compound  symmetry  case  method  calculated energy gap [eV]
WTi3Si2Ge2  Pmmm  -  HSE06  0.00
ordered Mg0.5Hg0.5S  P3m1, #156  +2.25% uniaxial strain along [1-100], other dimensions held  r2SCAN+D3(BJ)  0.90